DFT results

methylated a-SiO2 (SiOCH model) with 2.8 Si-CH3 and 1.4 OH per nm², reaction Ru(tmm)(CO)3 → Ru(tmm)(CO)2* + CO (Ru(tmm)(CO)3 = tricarbonyl(trimethylenemethane)ruthenium) at a full inhibitor layer of butyltrihydroxysilane (bound by Si(nBu)(OH)3 → SiC4H11O3* + H*; 2.8 per nm²), less one molecule per cell,, 1.45 nm² cell
functional: ωB97M-V//r²SCAN+rVV10
remark: not checked against measurements; one patch of a glass that a learned potential made; the slab may have a lower form
reaction energy from the separated reactants to the adsorbed products: 0.76 eV
reaction energy from the separated reactants to the separated products: 1.00 eV

the gas-phase dissociative electron attachment e⁻ + Si(OH)(OEt)2 → Si(OEt)2 + OH⁻
functional: ωB97M-V//ωB97X-D3(BJ)
remark: not checked against measurements
thermodynamic threshold (T = 0 K): 1.49 eV

isolated neutral Sn–Hf atom pair, lowest electronic state found, relative to the separate atoms
functional: scalar-relativistic ωB97M-V
remark: not checked against measurements
interaction potential at an internuclear distance of 0.9 Å: 431.6 eV
interaction potential at an internuclear distance of 1 Å: 273.1 eV

Al(C2H5)3 on Al/Sc-terminated Al3Sc(111) with 10.3 preadsorbed Sc atoms per nm², 1.16 nm² cell
functional: rev-vdW-DF2
remark: the surface itself rearranges
net charge of the adsorbed species by Bader analysis: -1.90 e
adsorbate-induced work function change: -0.85 eV
highest adsorbate normal-mode frequency (harmonic approximation): 3006 cm-1

CaNiGeH [P4/nmm], r2SCAN structure
functional: r²SCAN + Boltzmann transport with a constant relaxation time
remark: this method missed its lab check on Hall coefficients for a constant mean free path; so anisotropic that a polycrystal's value can lie far from the mean
initial slope dρ_H/dB of the ordinary Hall resistivity for B ∥ a at 295 K (negative if electron-like): 2.10 ×10⁻¹⁰ m³/C
low-field ordinary RH (295 K, H ∥ c): -0.953 ×10⁻¹⁰ m³/C
orientation-averaged normal Hall coefficient at 295 K (low field, negative for n-type conduction): 1.09 ×10⁻¹⁰ m³/C

clean Si(111)-2×2 with adatoms, band of the Si-H stretch of SiH bonded to three Si (one mode per cell) at the reacting site after the step GeH4(g) → GeH3* + H* (at an adatom and the nearest rest atom (bare Si and bare Si)), 1.5 nm² cell
functional: GGA-PBEsol
remark: not checked against measurements; the product may have lower forms; rough, from few k-points
in-plane IR intensity per cell (x + y): 1.2 km/mol

4H-CSi, interstitial B, 4H polytype, charge +2, C3v symmetry
functional: PBEsol at r²SCAN's lattice
mean B–C distance (defect B to 3 C neighbours): 1.665 Å

Mo(110) with its terrace covered by 0.9 F per nm², etch step *MoF2 + *F → MoF3(g) (the Mo is an adatom, and takes F from the terrace), 1.12 nm² cell
functional: transition-state theory on RPBE//r²SCAN+rVV10
remark: not checked against measurements; the products lie above the transition state
log10 k for crossing the barrier at 25 °C (k in s⁻¹): -0.5
log10 k for crossing the barrier at 250 °C (k in s⁻¹): 5.2
log10 k for crossing the barrier at 600 °C (k in s⁻¹): 8.2

the aqueous cleavage of the Ge-O bond of GeH2(SiH3)-OH (a cluster model of SiGe) by HF, 3 further explicit waters, etchant at 1 mol/L, associative path
functional: PBE0-D3(BJ)/SMD//B3LYP-D4
remark: this method missed its lab check
Gibbs free energy of activation ΔG‡ at 25 °C for the greatest climb from the reactants or any previously reached minimum: 60.9 kJ/mol
log10 of the pseudo-first-order Eyring rate constant per bond in s⁻¹ at 25 °C and 1 mol/L etchant: 2.1

interstitial O near the interface of amorphous Al2O3 on amorphous InGaZnO4, 1.5 Å into the amorphous InGaZnO4 from interface 1, bonded to 1 O at charge +2, bonded to 1 Al + 1 Ga at charge -2, Fermi level at the VBM of amorphous InGaZnO4, against O2 molecules
functional: r2SCAN meta-GGA
remark: one site in one model; includes a wider rearrangement of the stack; not converged with the cell's size; its depth differs with its charge; not checked against measurements
formation energy, charge state -1: 2.56 eV

gas-phase reaction SnH3(NHMe) → SnH3 + NHMe
functional: ωB97M(2)//PBE0-D3(BJ)
remark: not checked against measurements
bond dissociation enthalpy, ΔH_298: 282.3 kJ/mol

electron-impact fragmentation of Si(OH)3 gas into the positive ion Si(OH)2⁺ and the negative ion OH⁻
functional: r²SCAN-D4//ωB97X-D3(BJ)
remark: not checked against measurements
thermodynamic threshold (T = 0 K): 10.77 eV